## a-InGaZnO4 at a low density of 5.53 g/cm³, Zn atom (with a share of the trapped electrons; neighbours O at 1.91 and 2.03 Å; nearest metal Ga at 2.50 Å; 1.75 Å from the defect) at an O vacancy (charge 0; the missing O was bonded to 1 Ga and 3 Zn; nearest metals Zn at 1.7 Å, Ga at 1.8 Å, Zn at 2.2 Å, Zn at 3.3 Å and Zn at 3.5 Å)
LAK on r²SCAN geometries results
remark: such values missed their lab check; a learned potential made the glass
quadrupole coupling C_Q of ⁶⁷Zn: 39.0 MHz
field-gradient asymmetry η: 0.62